Computed values

Crystal; System; Functional; Remark; Transition level above valence band of amorphous In2O3 (+2/+1) [eV]
substitutional N on an O site with added H near the amorphous HfO2/amorphous In2O3 interface; 5.5 Å deep in a-In2O3, measured from interface 1; HISS; "one site in one model; a metastable level in HSE06; the glass itself may hold the carrier; the passivant doesn't stay bonded at the defect; includes a wider rearrangement of the stack; the same calculation in HSE06 missed its lab check"; 2.10